Simulation summary

LaHfN2 (R-3m) by r2SCAN → surface energy of the lowest termination of the easiest face 1.10 J/m², work function of the lowest termination of the easiest face 1.71 eV
RuLaGe (P4/nmm, no. 129) by r2SCAN → surface energy of the lowest termination of the easiest face 0.42 J/m², work function of the lowest termination of the easiest face 2.21 eV
NbHf<sub>4</sub>Ba<sub>5</sub>N<sub>10</sub> (P4/n, no. 85) by r2SCAN → surface energy of the lowest termination of the easiest face 0.45 J/m²
Ga<sub>2</sub>Zr<sub>2</sub>SrO (Pmmn, no. 59) by r2SCAN → surface energy of the lowest termination of the easiest face 0.34 J/m², work function of the lowest termination of the easiest face 3.00 eV
Sc<sub>4</sub>As<sub>3</sub>Te (Cmmm, no. 65) by r2SCAN → surface energy of the lowest termination of the easiest face 0.43 J/m², work function of the lowest termination of the easiest face 3.59 eV
Al<sub>5</sub>Hf<sub>17</sub>Y<sub>4</sub>Ca<sub>6</sub>Sr<sub>2</sub>Te<sub>12</sub> (I4/mmm, no. 139) by r2SCAN → surface energy of the lowest termination of the easiest face 0.28 J/m², work function of the lowest termination of the easiest face 2.69 eV
Sc<sub>8</sub>C<sub>5</sub>F<sub>3</sub> (P-4m2, no. 115) by r2SCAN → surface energy of the lowest termination of the easiest face 1.07 J/m², work function of the lowest termination of the easiest face 2.95 eV
Sc<sub>3</sub>CO<sub>2</sub> (Immm, no. 71) by r2SCAN → surface energy of the lowest termination of the easiest face 1.70 J/m², work function of the lowest termination of the easiest face 2.65 eV
Ba3Sr2Sc4NbO13 (P4/mmm) by r2SCAN → surface energy of the lowest termination of the easiest face 0.44 J/m², work function of the lowest termination of the easiest face 1.22 eV
Ba3Cu2Ge2O3 (I4/mmm) by r²SCAN+rVV10 → surface energy of the lowest termination of the easiest face 0.65 J/m²
Al<sub>5</sub>Ru<sub>12</sub>Zr<sub>9</sub>Cs<sub>2</sub>As<sub>2</sub> (P-4m2, no. 115) by r2SCAN → surface energy of the lowest termination of the easiest face 0.03 J/m², work function of the lowest termination of the easiest face 1.60 eV
CsLa3Pd2Te3 (P-3m1) by r²SCAN+rVV10 → surface energy of the lowest termination of the easiest face 0.47 J/m²
Ta<sub>2</sub>ThLa<sub>2</sub>N<sub>6</sub> (I4/mmm, no. 139) by r2SCAN → surface energy of the lowest termination of the easiest face 1.21 J/m²
Zn<sub>9</sub>Pd<sub>9</sub>Si<sub>2</sub> (I4mm, no. 107) by r2SCAN → surface energy of the lowest termination of the easiest face 1.32 J/m², work function of the lowest termination of the easiest face 4.58 eV, share of Si in the easiest face as seen from above 12 %
L12 Al<sub>3</sub>Sc (Pm-3m, no. 221) by r2SCAN → surface energy of the lowest termination of the easiest face 1.35 J/m², work function of the lowest termination of the easiest face 4.39 eV
RhBa<sub>2</sub>H<sub>6</sub> (Fm-3m, no. 225) by r2SCAN → surface energy of the lowest termination of the easiest face 0.44 J/m²
WTa<sub>14</sub>Ti<sub>2</sub>Si<sub>4</sub>B<sub>18</sub> (Cmmm, no. 65), element: Si by r2SCAN → surface energy of the lowest termination of the easiest face 2.69 J/m², work function of the lowest termination of the easiest face 4.51 eV, share of Si in the easiest face as seen from above 78 %
Ti<sub>6</sub>C<sub>5</sub>O (P4/mmm, no. 123) by r2SCAN → surface energy of the lowest termination of the easiest face 1.68 J/m², work function of the lowest termination of the easiest face 1.92 eV
KY4Th3As6Te2 (R-3m) by r2SCAN → surface energy of the lowest termination of the easiest face 0.48 J/m²
Zr<sub>4</sub>Sr<sub>3</sub>N<sub>7</sub> (P2<sub>1</sub>/m, no. 11) by r2SCAN → surface energy of the lowest termination of the easiest face 0.84 J/m², work function of the lowest termination of the easiest face 1.71 eV
LaTa2Ru3 (R3m) by r2SCAN → surface energy of the lowest termination of the easiest face 0.66 J/m², work function of the lowest termination of the easiest face 2.59 eV
Rh<sub>2</sub>Hf<sub>7</sub>B<sub>11</sub> (Pmmm, no. 47) by r2SCAN → surface energy of the lowest termination of the easiest face 1.80 J/m², work function of the lowest termination of the easiest face 4.06 eV, share of Rh in the easiest face as seen from above 73 %
Al<sub>2</sub>Ir<sub>6</sub>Sc<sub>6</sub>BaSb<sub>2</sub> (P-4m2, no. 115) by r2SCAN → surface energy of the lowest termination of the easiest face 0.42 J/m²
In<sub>4</sub>IrCa (Pmma, no. 51), element: Ir by r2SCAN → surface energy of the lowest termination of the easiest face 0.79 J/m², share of Ir in the easiest face as seen from above 7 %